DFT results

Calculations on tetragonal Al₃FeMn₂ (space group P4/mmm) (+1% biaxial strain in the (001) plane) with PET-OMat-S (machine-learned potential) yield a strain energy per atom of 0.565 meV/atom and an average of the two in-plane principal stresses (tension taken as positive) of 0.739 GPa.

With PBEsol+SOC, we obtain for cubic B₁₂Pu (space group Fm-3m) (+2% uniaxial strain along [001]) a mean density of states in a window of roughly ±0.4 eV centred on E_F of 0.268 states/eV per atom, a largest local magnetic moment (spin contribution) of 3.787 μB and a maximum absolute site-resolved orbital moment m_orb of 1.516 μB.

With HSE06, we obtain for orthorhombic Au₂CdGeSe₂Te₂ (space group Fmm2) (remark: doubtful: it includes the strain energy of another functional's geometry) an E_form of -0.21 eV per atom.

With r²SCAN, we obtain for UCu2P2O10 (space group C2/m) a magnetic moment per atom of 0.00 μ_B/atom.